r²SCAN0 predicts that La5YO9 (P31m) has a calculated minimum direct band gap of 6.425 eV.